First-principles data

Crystal, Case, Functional, Remark, Smallest bonded Ti–N distance [angstrom], Longest Ti–N bond length [angstrom], Ti(surface)-Si(adsorbate) bond distance [angstrom]
clean TiN(100) slab, "surface Ti atom (bonded to 5 N, and to Si of the adsorbate; 0.1 Å below the adsorbate-free surface's top heavy atom) beside reacted SiHCl3 (split into Cl2HSi (on Ti) and Cl (on Ti)), coverage = 0.86/nm2", r2SCAN+rVV10, other products may be lower, 2.09, 2.16, 2.62